Q: What does DFT (r2SCAN) give for HgBeSiGeAs<sub>4</sub> (#3) (SL with (m, n) = (2, 2))?
A: The mean electron effective mass is 0.24 electron masses.

Task: estimate the DFT-PBEsol result for Mg2ZrTiO6 (R3) (1 + 1 superlattice) (remark: doubtful).
Answer: mean electron effective mass 2.29 electron masses

Task: estimate the DFT (LDA) result for Ba2Sr2SeSTe2 (Pm) (2 + 2 superlattice) (remark: doubtful).
Answer: mean electron effective mass 0.36 electron masses

Q: What does optB86b-vdW give for SnCsI<sub>3</sub> (#160) (remark: doubtful: the k-mesh, or the interpolation on it, may be too coarse)?
A: The mean electron effective mass is 0.30 electron masses.

Task: estimate the r2SCAN+D3(BJ) result for Ga2TeS (P63mc).
Answer: mean electron effective mass 0.20 electron masses

Q: What does DFT (r2SCAN) give for IrSnSe (P21/c)?
A: The mean electron effective mass is 2.06 electron masses.

Task: estimate the TASK result for Pb<sub>4</sub>Ca<sub>2</sub>Te<sub>3</sub>Se<sub>3</sub> (#47) (SL with (m, n) = (1, 1)).
Answer: mean electron effective mass 0.23 electron masses

Q: What does DFT (LDA) give for KAlO2 (P63/mmc)?
A: The mean electron effective mass is 0.48 electron masses.

When SrO (Fm-3m) is measured, the electron mass is 0.77 m_e (polaron, Hall mobility).
Task: estimate the rSCAN result for B1 SrO.
Answer: mean electron effective mass 0.52 electron masses

Q: What does DFT (r2SCAN) give for ordered Rb<sub>0.5</sub>K<sub>0.5</sub>O (#12) (SL with (m, n) = (2, 2))?
A: The mean electron effective mass is 1.10 electron masses.

Task: estimate the OFR2 result for HgZnCdMgSe<sub>4</sub> (#25) (SL with (m, n) = (1, 1)).
Answer: mean electron effective mass 0.09 electron masses

Task: estimate the MS2 result for Y<sub>2</sub>SrSe<sub>4</sub> (#10).
Answer: mean electron effective mass 0.44 electron masses

Q: What does DFT-PBEsol give for ScRbSeS (#7) (SL with (m, n) = (2, 2)) (remark: doubtful)?
A: The mean electron effective mass is 0.75 electron masses.

Q: What does DFT (LDA) give for Li<sub>2</sub>GeSe<sub>3</sub> (#9)?
A: The mean electron effective mass is 0.32 electron masses.

Task: estimate the hybrid DFT (HSE06) result for ferroelectric TaLiO<sub>3</sub>.
Answer: mean electron effective mass 0.98 electron masses

Q: What does MS1 give for AuCsSeS (#10) (SL with (m, n) = (4, 4))?
A: The mean electron effective mass is 0.60 electron masses.

Task: estimate the LAK result for Rb2Pb2AsBi (P3m1).
Answer: mean electron effective mass 0.38 electron masses

Measurements on GaP (zincblende, F-43m) find an electron mass of 0.35 m_e.
Task: estimate the DFT-PBEsol result for GaP (#136).
Answer: mean electron effective mass 0.26 electron masses

Q: What does DFT (r2SCAN) give for Zn<sub>5</sub>CdSe<sub>3</sub>S<sub>3</sub> (#146) (SL with (m, n) = (1, 1))?
A: The mean electron effective mass is 0.16 electron masses.

Q: What does DFT (r2SCAN) give for Cd4MgHgSe4Te2 (Pmn21) (2 + 2 superlattice)?
A: The mean electron effective mass is 0.09 electron masses.

Task: estimate the DFT (r2SCAN) result for Pd2 S2 Se1 Te1 (#4) (2 + 2 superlattice).
Answer: mean electron effective mass 0.58 electron masses

Q: What does DFT (r2SCAN) give for chalcopyrite SnMgSb<sub>2</sub>?
A: The mean electron effective mass is 0.07 electron masses.

Q: What does LMBJ give for BaKSb (#194)?
A: The mean electron effective mass is 0.39 electron masses.

Q: What does DFT (r2SCAN) give for SrZrN2 (R-3m)?
A: The mean electron effective mass is 0.27 electron masses.

Q: What does DFT (r2SCAN) give for Fe<sub>3</sub>TiHfAs<sub>2</sub> (#160) (SL with (m, n) = (2, 2)) (remark: doubtful)?
A: The mean electron effective mass is 7.84 electron masses.

Task: estimate the r2SCAN+D4 result for ordered AlSb<sub>0.5</sub>As<sub>0.5</sub> (#65) (SL with (m, n) = (1, 1)) (remark: doubtful).
Answer: mean electron effective mass 0.22 electron masses

Q: What does DFT-PBEsol give for TlKS (Pnma)?
A: The mean electron effective mass is 0.57 electron masses.

Q: What does r2SCAN+rVV10 give for W<sub>2</sub>MnMgO<sub>8</sub> (#2) (SL with (m, n) = (2, 2)) (remark: not the ground state)?
A: The mean electron effective mass is 2.07 electron masses.

Q: What does TASK give for CsRbAgCuTe2 (P-6m2) (2 + 2 superlattice)?
A: The mean electron effective mass is 0.16 electron masses.

Task: estimate the DFT (r2SCAN) result for InNaAs (#12).
Answer: mean electron effective mass 0.12 electron masses

Q: What does r2SCAN+rVV10 give for Pb2Sn2TeSSe2 (Cm) (1 + 1 superlattice)?
A: The mean electron effective mass is 0.21 electron masses.

Q: What does DFT-PBEsol give for Cs2BiSbS4 (R3m) (1 + 1 superlattice)?
A: The mean electron effective mass is 0.24 electron masses.